DFT results

one N atom on free-standing monolayer h-BN with a four-atom hole (one N and its three neighbours) by r2SCAN+rVV10 (remark: r2SCAN+rVV10 missed the one such barrier measured; the atom falls into the opening, which then holds it; a hop in from further out wasn't calculated; leaving the opening costs more; changing places with one of the sheet's atoms may be far easier) -> permeation barrier across the sheet relative to the landing site 0.00 eV
Ge, monovacancy complexed with Si at a substitutional site, net spin 1 μB at charge -1 and 2 μB at charge -2 by HISS (remark: the spin is unsure; the pair isn't bound at some charges) -> configuration coordinate displacement ΔQ for the -1/-2 transition 4.95 amu^½ Å, largest single-atom relaxation between charge states -1 and -2 0.35 Å
Si-terminated HfSi(210) (lattice constants b < c < a) with adsorbed SiH₄ by detailed balance with unit sticking on rev-vdW-DF2 (remark: this method missed its lab check on binding energies) -> base-10 logarithm of the desorption rate constant in s⁻¹ at 200 °C 3.8, base-10 logarithm of the desorption rate constant in s⁻¹ at 300 °C 5.9, base-10 logarithm of the desorption rate constant in s⁻¹ at 400 °C 7.4
fluorinated monoclinic HfO2(-111), with 18.3 F per nm², C atom (bonded to 3 H and C; one of 3 alike) of intact adsorbed dicobalt hexacarbonyl tert-butylacetylene, coverage 0.76 per nm² by r2SCAN on r2SCAN+rVV10 geometries (remark: the surface is metastable, as it has a lower form; a bond of the surface opens) -> ground-state QTAIM charge of C 0.03 e, range of initial-state C 1s core-level shifts among like atoms (max − min) 0.24 eV
Mo(NH₃)I₂* dissociation to Mo(NH₃)I* and I* on the Mo/N termination of β-Mo₂N(001) by harmonic transition-state theory on rev-vdW-DF2 (remark: this method missed its lab check on barriers; the saddle has no imaginary mode on a rigid slab; the saddle is mainly another motion than the bond's breaking) -> log10 of the forward rate constant in s⁻¹ at 200 °C 12.5, log10 of the forward rate constant in s⁻¹ at 300 °C 12.5, log10 of the forward rate constant in s⁻¹ at 400 °C 12.5, log10(k_rev/s⁻¹) at 300 °C, per site at unit coverages 8.8
amorphous In-Ga-Zn oxide (In:Ga:Zn = 1:3:6), O atom (bonded to 2 Ga and 2 Zn; 3.44 Å from the defect) at an O vacancy (charge 0; the missing O was bonded to 1 Ga and 3 Zn; nearest metals Ga at 1.6 Å, Zn at 1.7 Å, Zn at 1.8 Å, Zn at 2.7 Å and Zn at 3.0 Å) by LAK on r2SCAN geometries (remark: such values missed their lab check; a learned potential made the glass) -> nuclear quadrupole coupling constant C_Q of ¹⁷O 2.01 MHz
S vacancy decorated with 2 H atoms in the interfacial region of amorphous HfO₂ on monolayer MoS₂, 1.5 Å into the monolayer MoS2 from interface 1 by HSE06+D3(BJ) (remark: one site in one model; the passivant doesn't stay bonded at the defect; its depth differs with its charge) -> net spin polarization N↑ − N↓ in charge state +3 1 μ_B, largest atomic Hirshfeld spin population, on Mo, charge state +3 0.25 μ_B
cubic SiC [F4̄3m], As_Si at the C-core Lomer edge dislocation, Burgers vector 1/2⟨110⟩, line along ⟨110⟩, glide plane (001), core structure: 5/7 ring, one defect per 12.3 Å of line by DFT-r2SCAN (remark: this method missed its lab check in Si; the crystal between the cell's cores is strongly sheared) -> binding energy to the dislocation in charge state +1 (positive = attractive) 0.09 eV